First-principles data

With HSE06 on r2SCAN geometries, we obtain for a metal with a share of the trapped electrons at an O vacancy (charge 0) in a-InGaZnO<sub>4</sub> at a low density of 5.53 g/cm³ (remark: such values missed their lab check; a learned potential made the glass; some sites may ionize in a larger cell) a mean absolute ⁶⁷Zn quadrupolar coupling constant C_Q over 11 sites where that atom is Zn of 32.0 MHz, a smallest absolute ⁶⁷Zn quadrupole coupling constant C_Q among 11 sites occupied by Zn of 8.1 MHz, a max abs(C_Q) of ⁶⁷Zn over 11 sites where the atom is Zn of 48.3 MHz, a 1σ variation over 11 Zn sites in the unsigned ⁶⁷Zn NMR quadrupolar coupling C_Q of 14.6 MHz, a size of the quadrupole coupling C_Q of ⁶⁷Zn (mean over the 5 sites where it's bonded to 2 O) of 43.0 MHz and a size of the quadrupole coupling C_Q of ⁶⁷Zn (mean over the 6 sites where it's bonded to 3 O) of 22.7 MHz.